Calculated properties

Within HSE06, cadmium on a lattice site in diamond (C) (charge -1, spin 1/2, about C3v symmetry, nucleus: C with 4 C at 1.52 to 1.55 Å, 2.29 Å from the atom with the most spin, mean of 3 alike) is found to have a ¹³C isotropic hyperfine parameter a_iso of 33.8 MHz, a dipolar part of the ¹³C hyperfine interaction, (A∥ − A_iso)/2 of 4.47 MHz, a local spin population from Voronoi analysis of 0.035 electrons, a PAW-sphere s spin population of the atom of 0.005 electrons and a p contribution to the site's PAW-sphere spin magnetisation of 0.022 electrons.
C on Si's site next to Cl on C's site in 4H-SiC (space group P63mc) (4H polytype, charge 0, spin 1/2, on the hexagonal site of C and the quasi-cubic site of Si, about Cs symmetry, nucleus: C with 4 Si at 1.83 to 1.91 Å, 1.83 Å from the atom with the most spin, mean of 2 alike) was studied in DD-PBE0 on HSE06 geometries, where its ¹³C isotropic hyperfine parameter a_iso equals 23.2 MHz, its dipolar part of the ¹³C hyperfine interaction, (A∥ − A_iso)/2 equals 2.09 MHz and its local spin population from Voronoi analysis equals 0.031 electrons.